Computed values

* an O vacancy near the interface of amorphous La2O3 on amorphous SiO2, 3.3 Å into the amorphous SiO2 from interface 2, at a site bonded to 2 Si: HSE06 hybrid DFT (remark: one site in one model; a nearby site is lower; a lower state of another sort isn't counted; this method missed its lab check) Et − Ev (+2/0), a-La2O3 1.13 eV, trap level (+2/0) below EC of a-La2O3 3.60 eV, Et − Ev (+2/0), a-SiO2 3.32 eV, trap level (+2/0) below EC of a-SiO2 4.15 eV